First-principles data

Zr$_{12}$AgZn$_3$ (space group P4/mmm) was studied in r2SCAN, where its 4d-projected local density of states at the Fermi level per eV per zirconium atom equals 0.90, its 4d-projected local density of states at the Fermi level per eV per silver atom equals 0.088 and its 3d-projected local density of states at the Fermi level per eV per zinc atom equals 0.013.
Mg$_3$Si$_2$ (space group P4/mbm) was studied in r2SCAN, where its 3p-projected local density of states at the Fermi level per eV per silicon atom equals 0.30.
Rb$_2$CrSe$_3$ (space group Cmcm) was studied in r²SCAN+rVV10, where its 3d-projected local density of states at the Fermi level per eV per chromium atom equals 0.84 and its 4p-projected local density of states at the Fermi level per eV per selenium atom equals 0.44.
Within r2SCAN, NiRu$_3$As$_4$ (space group Pm) is found to have a 3d-projected local density of states at the Fermi level per eV per nickel atom of 0.30, a 4d-projected local density of states at the Fermi level per eV per ruthenium atom of 0.47, a 4s-projected local density of states at the Fermi level per eV per arsenic atom of 0.025 and a 4p-projected local density of states at the Fermi level per eV per arsenic atom of 0.14.
CuAg5 (space group Cm) was studied in r2SCAN, where its 3d-projected local density of states at the Fermi level per eV per copper atom equals 0.078 and its 4d-projected local density of states at the Fermi level per eV per silver atom equals 0.037.
Ca3Pd5Ga2 (space group P4/mbm) was studied in r2SCAN, where its 3d-projected local density of states at the Fermi level per eV per calcium atom equals 0.24, its 4d-projected local density of states at the Fermi level per eV per palladium atom equals 0.14, its 4s-projected local density of states at the Fermi level per eV per gallium atom equals 0.061 and its 4p-projected local density of states at the Fermi level per eV per gallium atom equals 0.35.
Within r2SCAN, Nb$_2$Fe$_3$Ge (space group R$\bar{3}$m) is found to have a 4d-projected local density of states at the Fermi level per eV per niobium atom of 1.42, a 3d-projected local density of states at the Fermi level per eV per iron atom of 0.83, a 4s-projected local density of states at the Fermi level per eV per germanium atom of 0.023 and a 4p-projected local density of states at the Fermi level per eV per germanium atom of 0.23.
Within r2SCAN, Ca$_3$Pd$_2$Au$_2$ (space group C2/m) is found to have a 3d-projected local density of states at the Fermi level per eV per calcium atom of 0.32, a 4d-projected local density of states at the Fermi level per eV per palladium atom of 0.11 and a 5d-projected local density of states at the Fermi level per eV per gold atom of 0.047.
Within r2SCAN, PrZn$_5$ (space group P6/mmm) is found to have a 5d-projected local density of states at the Fermi level per eV per praseodymium atom of 0.87 and a 3d-projected local density of states at the Fermi level per eV per zinc atom of 0.007.
Within r2SCAN, Cs3Cd4F12 (space group Im-3m) is found to have a 4d-projected local density of states at the Fermi level per eV per cadmium atom of 0.37 and a 2p-projected local density of states at the Fermi level per eV per fluorine atom of 0.39.
Ni$_6$GeSb (space group Pmm2) was studied in r2SCAN, where its 3d-projected local density of states at the Fermi level per eV per nickel atom equals 0.67, its 4s-projected local density of states at the Fermi level per eV per germanium atom equals 0.053, its 4p-projected local density of states at the Fermi level per eV per germanium atom equals 0.29, its 5s-projected local density of states at the Fermi level per eV per antimony atom equals 0.054 and its 5p-projected local density of states at the Fermi level per eV per antimony atom equals 0.28.
Within r²SCAN+rVV10, Cr2Cu2As3O (space group P4/nmm) is found to have a 3d-projected local density of states at the Fermi level per eV per chromium atom of 0.44, a 3d-projected local density of states at the Fermi level per eV per copper atom of 0.17, a 4s-projected local density of states at the Fermi level per eV per arsenic atom of 0.047, a 4p-projected local density of states at the Fermi level per eV per arsenic atom of 0.49 and a 2p-projected local density of states at the Fermi level per eV per oxygen atom of 0.032.
Within r2SCAN, Pd$_7$InSe$_2$ (space group I4/mmm) is found to have a 4d-projected local density of states at the Fermi level per eV per palladium atom of 0.51, a 5s-projected local density of states at the Fermi level per eV per indium atom of 0.082, a 5p-projected local density of states at the Fermi level per eV per indium atom of 0.096 and a 4p-projected local density of states at the Fermi level per eV per selenium atom of 0.75.
YRhCu (space group Cmcm) was studied in r2SCAN, where its 4d-projected local density of states at the Fermi level per eV per yttrium atom equals 0.48, its 4d-projected local density of states at the Fermi level per eV per rhodium atom equals 0.31 and its 3d-projected local density of states at the Fermi level per eV per copper atom equals 0.12.
Ru$_2$AlGe (space group Pmma) was studied in r2SCAN, where its 4d-projected local density of states at the Fermi level per eV per ruthenium atom equals 0.79, its 3p-projected local density of states at the Fermi level per eV per aluminum atom equals 0.11, its 4s-projected local density of states at the Fermi level per eV per germanium atom equals 0.055 and its 4p-projected local density of states at the Fermi level per eV per germanium atom equals 0.11.
Pt$_6$CuGa (space group P4/mmm) was studied in r2SCAN, where its 5d-projected local density of states at the Fermi level per eV per platinum atom equals 0.96, its 3d-projected local density of states at the Fermi level per eV per copper atom equals 0.49, its 4s-projected local density of states at the Fermi level per eV per gallium atom equals 0.31 and its 4p-projected local density of states at the Fermi level per eV per gallium atom equals 0.14.
Ba$_2$Au$_2$Sb (space group C2/m) was studied in r²SCAN+rVV10, where its 5d-projected local density of states at the Fermi level per eV per barium atom equals 0.39, its 5d-projected local density of states at the Fermi level per eV per gold atom equals 0.047, its 5s-projected local density of states at the Fermi level per eV per antimony atom equals 0.022 and its 5p-projected local density of states at the Fermi level per eV per antimony atom equals 0.47.
ordered RhGa$_{0.8}$Al$_{0.2}$ (space group P4/mmm) was studied in r2SCAN, where its 4d-projected local density of states at the Fermi level per eV per rhodium atom equals 0.35, its 4s-projected local density of states at the Fermi level per eV per gallium atom equals 0.046, its 4p-projected local density of states at the Fermi level per eV per gallium atom equals 0.13 and its 3p-projected local density of states at the Fermi level per eV per aluminum atom equals 0.12.
Within r2SCAN, ZrNi$_4$Al$_8$ (space group I4/mmm) is found to have a 4d-projected local density of states at the Fermi level per eV per zirconium atom of 1.48, a 3d-projected local density of states at the Fermi level per eV per nickel atom of 0.52 and a 3p-projected local density of states at the Fermi level per eV per aluminum atom of 0.21.
Pd$_6$Pt$_5$Sn (space group Cmmm) was studied in r2SCAN, where its 4d-projected local density of states at the Fermi level per eV per palladium atom equals 0.96, its 5d-projected local density of states at the Fermi level per eV per platinum atom equals 1.15, its 5s-projected local density of states at the Fermi level per eV per tin atom equals 0.10 and its 5p-projected local density of states at the Fermi level per eV per tin atom equals 0.15.
TeSe (space group Pmmn) was studied in r²SCAN+rVV10, where its 5s-projected local density of states at the Fermi level per eV per tellurium atom equals 0.011, its 5p-projected local density of states at the Fermi level per eV per tellurium atom equals 0.17 and its 4p-projected local density of states at the Fermi level per eV per selenium atom equals 0.10.
Within r2SCAN, FeAu$_2$ (space group I4/mmm) is found to have a 3d-projected local density of states at the Fermi level per eV per iron atom of 0.93 and a 5d-projected local density of states at the Fermi level per eV per gold atom of 0.13.
EuMoON$_2$ (space group P1) was studied in r2SCAN, where its 5d-projected local density of states at the Fermi level per eV per europium atom equals 0.047, its 4f-projected local density of states at the Fermi level per eV per europium atom equals 2.85, its 4d-projected local density of states at the Fermi level per eV per molybdenum atom equals 0.23, its 2p-projected local density of states at the Fermi level per eV per oxygen atom equals 0.067 and its 2p-projected local density of states at the Fermi level per eV per nitrogen atom equals 0.076.
Within r2SCAN, La$_3$Pd$_7$Ag$_2$ (space group R$\bar{3}$m) is found to have a 5d-projected local density of states at the Fermi level per eV per lanthanum atom of 0.66, a 4f-projected local density of states at the Fermi level per eV per lanthanum atom of 0.078, a 4d-projected local density of states at the Fermi level per eV per palladium atom of 0.18 and a 4d-projected local density of states at the Fermi level per eV per silver atom of 0.045.